Calculated properties

crystal, case, theory, remark, "log10 of the reaction probability per collision from the gas (300 °C, if the layer doesn't block it)"
reaction Mo(CH2CHCH2)Cp(CO)2* → Mo(CH2CHCH2)Cp(CO)* + CO* on Mo(110) precovered with 1.1 (Cp) per nm², periodic surface cell of 1.75 square nanometres, harmonic transition-state theory on optB88-vdW//rev-vdW-DF2, "the same calculation in rev-vdW-DF2 missed its lab check on clean surfaces' barriers; may be too fast, as any rise to the separated fragments isn't counted", 0.0
the reaction CH3CH(CH3)OH* → CH3CH(CH2)OH* + H* on Rh(111) precovered with 9.9 CO per nm², 1.01 nm² cell, harmonic transition-state theory on rev-vdW-DF2, "this method missed its lab check on clean surfaces' barriers; any barrier to entering the layer is left out; may be too fast, as any rise to the separated fragments isn't counted", -5.2
reaction Cu(acac)2* → Cu(acac)* + acac* on Al-terminated θ-CuAl2(001) precovered with 5.5 C2H5 per nm², "1.83 nm² cell, acac: acetylacetonate", harmonic transition-state theory on r2SCAN+rVV10//rev-vdW-DF2, "the same calculation in rev-vdW-DF2 missed its lab check on clean surfaces' barriers; the surface itself rearranges; the layer rearranges into a higher form than its reference, and a lower one may exist; getting through the layer probably has a higher barrier; may be too fast, as any rise to the separated fragments isn't counted", -3.5
reaction Ru(C6H6)(chd)* → Ru(cyclo[CCHCHCHCHCH])(chd)* + H* on Ru(0001) precovered with 7.5 O per nm², "1.59 nm² cell, chd: 1,3-cyclohexadiene", harmonic transition-state theory on RPBE//rev-vdW-DF2, "the barrier may be too high, as the path starts above the reactants' lowest state; any barrier to entering the layer is left out; may be too fast, as any rise to the separated fragments isn't counted", -16.6
"loss of one H atom from adsorbed N2H4 to the Ir(111) surface, leaving NH2NH* and H*, at a NH precoverage of 7.8 per nm²", periodic surface cell of 1.03 square nanometres, harmonic transition-state theory on optB88-vdW//rev-vdW-DF2, the same calculation in rev-vdW-DF2 missed its lab check on clean surfaces' barriers; any barrier to entering the layer is left out, -4.4